Computed values

formula, space group, case, method, remark, result
a bilayer of boron phosphide on MoSSe (Se-Mo-S from the bottom) midway between AbA Ba and AbA Cb stacking, -, "sites lettered from the bottom, anions in capitals, strained to a common lattice", HSE06-D3(BJ) on r2SCAN+rVV10 geometries, not checked against measurements, electrostatic potential offset between vacuum plateaus (top minus bottom) -635.2 mV
hafnon (hafnium orthosilicate), -, "N-on-O substitution, total magnetization (μB): 0 for q = +5, 1 for q = +4, metastable minimum for q = +4", HISS, it has rearranged away from the named sites; the same atoms are lower as another defect; an unsure charge correction, "ΔQ (+5/+4) 10.15 amu^½ Å; max. atomic displacement, +5/+4 1.31 angstrom"
amorphous 3:1:1 indium-gallium-zinc oxide, -, "O atom (bonded to 2 In and 1 Zn; 3.47 Å from the defect) at an O vacancy with one H 3.6 Å away (charge -1; as H on metal; the missing O was bonded to 2 In and 1 Zn; the metals nearest to the vacant site are In at 1.6 Å, In at 2.1 Å, In at 2.2 Å, Zn at 2.6 Å and Zn at 3.1 Å)", r²SCAN, "not checked against measurements; a learned potential made the glass; it may ionize in a larger cell; metals trap two of the electrons, and in HSE06 such forms are almost never as stable as charge +1; without the cell's charged background, about 0.2 eV higher per unit of positive charge; with the core hole its sign may differ", "O 1s binding energy shift in the initial-state approximation, relative to the O mean in the pristine film -0.27 eV; defect-induced initial-state shift in the O 1s binding energy of the same atom 0.17 eV"
baddeleyite (zirconium oxide), -, "Tc-on-Zr substitution, total magnetization (μB): 2 for q = -3, 1 for q = -4, metastable minimum for q = -3", DD-r2SCAN, one charge is never the lowest (negative U), E(3-/4-) - E_VBM 5.33 eV; E_CBM - E(3-/4-) 0.68 eV
ferroelectric LiTaO3, R3c, Fe on Li's site, HSE06, -, "closest iron–oxygen distance, charge state 0 2.08 angstrom; Fe off-site displacement, q = 0 0.30 angstrom"
amorphous 4:1:1 indium-gallium-zinc oxide, -, "Zn atom (neighbours O at 1.93, 1.95 and 2.07 Å; H at 1.68 Å; nearest metal Ga at 3.03 Å; 1.68 Å from the defect) at an O vacancy holding one H (charge -1; as H on metal; the missing O was bonded to 2 In, 1 Ga and 1 Zn; nearest metals In at 1.7 Å, Ga at 1.8 Å, Zn at 2.3 Å, In at 2.5 Å and Zn at 3.8 Å)", HSE06 on r2SCAN geometries, "such values missed their lab check; a learned potential made the glass; metals trap two of the electrons, and in HSE06 such forms are almost never as stable as charge +1", QCC C_Q for Zn-67 -23.6 MHz; asymmetry parameter of the nuclear quadrupole interaction 0.31
ScAl, Pm-3m, "Fe migration by the vacancy mechanism, on Sc's site, paired with a vacancy of Sc", optB86b-vdW on r2SCAN geometries, the same calculation in r2SCAN missed its lab check; may not be converged with the cell's size, Q at fixed vacancy concentration 1.24 eV
V_O+NH near the interface of amorphous SiO2 on amorphous InGaZnO4, -, "1.6 Å deep in a-SiO2, measured from interface 1", HSE06, one site in one model, net spin polarization N↑ − N↓ in charge state 0 0.00 μB
"NH2/NH3-terminated GaN(0001) (3:1, one ligand on every top Ga) after NH2-to-Cl exchange at 5.7 sites/nm²", -, "reaction NH2(surface) + 1/2 Cl2(g) → Cl(surface) + 1/2 N2(g) + H2(g), 1.05 nm² surface cell", r2SCAN+rVV10, not checked against measurements; the polar slab has an unscreened field, average reaction energy from zero to this coverage -0.96 eV
Pca2₁ ZrO2 with Ge on 6.25% and Sn on 6.25% of the cation sites, -, "stress-free, Zr28Ge2Sn2O64 SQS supercell, one configuration", PBEsol, not checked against measurements, mean electronic dielectric constant 5.41
pristine (110) face of RuAl, -, "ordered monolayer of the carboxylic acid C12H24O3 (R-COOH → RCOO* + ½ H2, R = 11-hydroxyundecyl), 1-molecule cell, 3.99 molecules/nm²", BEEF-vdW on rev-vdW-DF2 geometries, not checked against measurements; r2SCAN+rVV10's magnetism here may be an artefact, SAM formation energy per molecule vs the unfunctionalized surface and gas-phase precursor (negative if exothermic) -1.75 eV; substrate work function before coating 4.91 eV
Pca2₁ ZrO2 with Y on 6.25% and V on 6.25% of the cation sites, -, "stress-free, Zr28Y2V2O64 SQS supercell, one configuration", r2SCAN+rVV10, not checked against measurements, mean electronic dielectric constant 5.15
wurtzite aluminium nitride, -, "Si–Ti defect pair (Si_Al–Ti_Al), charge 0, spin 1, about C1 symmetry, nucleus: Si with 4 N at 1.72 to 1.79 Å, part of the defect, 3.17 Å from the atom with the most spin", PBEsol on HSE06 geometries, the isotropic part lacks core polarization, ²⁹Si isotropic hf coupling (Axx + Ayy + Azz)/3 -26.6 MHz; ²⁹Si anisotropic HFCC A_aniso (A∥ = A_iso + 2A_aniso) -0.51 MHz
added In atom in a-Ru50Ti50, -, "starting positions at the largest voids, after relaxation, mean over sites", PBEsol on r2SCAN geometries, the same calculation in r2SCAN missed its lab check; a learned potential made the glass; some hops end in hardly any well; single hops understate the barrier to diffusion, smallest single-jump activation barrier 1.14 eV
vertically stacked bilayer of HfSSe over HfS2 (HfSSe ordered S-Hf-Se from below) in AbC BcA stacking, -, "site order bottom to top, uppercase = anion, coherently strained layers", rev-vdW-DF2, not checked against measurements, VB edge position relative to E_vac on the upper side -5.831 eV; E_CBM − E_vac (top side) -5.405 eV
an extra Co atom in organosilicate glass (SiCOH) with CH2 as a quarter of its bridges, -, "charge +1, mean over cells", PBEsol on r2SCAN geometries, not checked against measurements; the glass is a bond-switching model, barrier for 10 Å migration out of its deepest site 0.84 eV
α-cristobalite SiO2(101) with 4.9 single silanols per nm², -, "W atom (in C2H5Cl3W; bonded to C and 3 Cl, and to O of the surface) of the adsorbed product of the step O-WCl4* + BEt3 → O-WEtCl3* + BEt2Cl (earlier: WCl5 binds at O-H and loses Cl as HCl), coverage 0.61 per nm²", r2SCAN+rVV10, the product may have lower forms, d(W–C) 2.09 angstrom; minimum bond distance r_min(W–Cl) 2.28 angstrom; longest W–Cl bond 2.36 angstrom; d(W–O_surf) 1.84 angstrom; height above the topmost non-hydrogen atom of the adsorbate-free surface 1.4 angstrom
amorphous In2O3, -, "In atom (with a share of the trapped electrons; neighbours O at 2.14, 2.16, 2.19, 2.22 and 2.29 Å; nearest metal In at 2.86 Å; 2.12 Å from the defect) at an O vacancy (charge 0; the missing O was bonded to 4 In; nearest metals In at 1.9 Å, In at 2.1 Å, In at 2.3 Å, In at 2.8 Å and In at 3.9 Å)", LAK ΔSCF on r2SCAN geometries, not checked against measurements; a learned potential made the glass; the structure isn't a minimum in HSE06; it may ionize in a larger cell, core-electron binding energy shift ΔCEBE of In 3d from the In mean in the defect-free film -0.25 eV
CH3F* dissociation to CH3* + F* at the (0001) surface of cobalt, -, -, harmonic transition-state theory on rev-vdW-DF2, "this method missed its lab check on barriers; the barrier may be too low, as DFT didn't follow the whole path", "log10 k_fwd (s⁻¹) at 200 °C 2.7; log10 k_fwd (s⁻¹) at 300 °C 4.5; log10 k_fwd (s⁻¹) at 400 °C 5.9; common logarithm of the rate constant of the back reaction in s⁻¹ per site, at 300 °C and unit coverages -4.9; log10 of the reactive uptake coefficient per gas-surface collision at T = 300 °C -8.1"
monoclinic hafnium dioxide, -, "C–Si defect pair (C_O–Si_Hf), charge -1, spin 1/2, on the O site with 4 Hf at a mean 2.20 Å, about C1 symmetry, nucleus: Si with 3 O at 1.66 to 1.74 Å and 1 C at 1.85 Å, part of the defect, 1.85 Å from the atom with the most spin", DD-PBE0 on HSE06 geometries, this charge is never the stable one, ∫(ρ↑ − ρ↓) dV over the atom's Voronoi cell 0.003 electrons
amorphous 2:1:2 indium-gallium-zinc oxide, -, "O atom (bonded to 2 In and 2 Zn; 3.79 Å from the defect) at interstitial H (charge -1; as a hydroxyl; nearest metals In at 2.6 Å, Zn at 2.6 Å, Zn at 2.6 Å, In at 2.7 Å and In at 2.8 Å)", r²SCAN, "not checked against measurements; a learned potential made the glass; it may ionize in a larger cell; metals trap two of the electrons, and in HSE06 such forms are almost never as stable as charge +1; without the cell's charged background, about 0.2 eV higher per unit of positive charge; with the core hole its sign may differ", "O 1s binding energy shift in the initial-state approximation, relative to the O mean in the pristine film 0.15 eV; defect-induced initial-state shift in the O 1s binding energy of the same atom -0.08 eV"
reaction of H3PO4 with GaF2(H2O)–OGa(OH)2(H2O) (model compound for Ga2O3) that cleaves the Ga–O linkage in aqueous solution, -, "plus 3 explicit H2O, etchant conc. 1 M, route beginning with attachment of the incoming group to the metal", PBE0-D3(BJ)/SMD//B3LYP-D4, "this method missed its lab check; includes the metal's uptake of water; the metal may hold too few waters; forms with a further bridge, which can be much lower, were left out", "G_rel of the reactant complex (RC) at 25 °C, with the infinitely separated reactants set to zero -32.5 kJ/mol; free energy of the Ga–O bond-forming transition state TS1 relative to the isolated reactants at 25 °C -10.8 kJ/mol; G_rel of the intermediate after coordination of a new non-water ligand to the metal and before bond cleavage (25 °C, reference: separated reactants) -47.6 kJ/mol; free energy of the second transition state (Ga–O bond breaking) relative to the isolated reactants at 25 °C -15.2 kJ/mol; Gibbs energy ΔG of the post-reactive complex relative to the reactants at infinite separation (25 °C) -43.6 kJ/mol"
"O vacancy defect near the polar-face SiO2/4H-SiC interface, model no. 3", -, "0.6 Å into the amorphous SiO2 from interface 2, the C face, (000-1), of 4H-SiC against SiO2, total charge 0, reaction: Si-C + H2 → Si-H + H-C", RPBE, one path at one site in one model; may include a change elsewhere in the stack; not checked against measurements, "EIS relative to neutral site + H2(g) 0.33 eV; saddle-point energy relative to the neutral site and H2 at infinite separation 3.04 eV; EFS − E(site⁰) − E(H2, gas) 0.89 eV"
"aqueous-phase scission of the Si-N linkage of the cluster SiH(OH)2-NHSiH3 (model for Si3N4) by HO2⁻, keeping the anion's O-O bond unbroken", -, "3 additional explicit H₂O, etchant at 1 mol L⁻¹, associative reaction path", PBE0-D3(BJ)/SMD//B3LYP-D4, this method missed its lab check, Gibbs energy ΔG of the post-reactive complex relative to the reactants at infinite separation (25 °C) -29.2 kJ/mol